{"compound": "TiO2", "space_group": "Pnma", "system": "(001) surface, 18.1 Å film", "experiment": "TiO2 (phase not stated): electron affinity = 3.9 eV", "method": "DFT-LDA", "electron affinity χ [eV]": 4.49}
{"compound": "AsIn₂N", "space_group": "P3m1", "system": "(11-20)-oriented surface, 7.9 Å thin film", "method": "DFT (PBE)", "electron affinity χ [eV]": 4.55}
{"compound": "In₂SeTe", "space_group": "C2/m", "system": "sheet, 2-layer", "method": "r2SCAN+D3(BJ)", "electron affinity χ [eV]": 3.97}
{"compound": "CdMnSeTe", "space_group": "R3m", "system": "(11-20) surface, 6.5 Å film", "method": "DFT (PBEsol)", "remark": "not the ground state", "electron affinity χ [eV]": 4.54}